Calculated properties

Task: estimate the DFT (r2SCAN) result for TaFeRuGe [F$\bar{4}$3m, No. 216].
Answer: bulk modulus 223 GPa

Q: What does DFT (r2SCAN) give for TaPd$_{6}$Sb [P4/mmm, No. 123]?
A: The bulk modulus is 179 GPa.

Task: estimate the DFT (r2SCAN) result for TiTaNiPt [P4mm, No. 99].
Answer: bulk modulus 205 GPa

Task: estimate the DFT (r2SCAN) result for Ta2Nb3W [Cmmm].
Answer: bulk modulus 203 GPa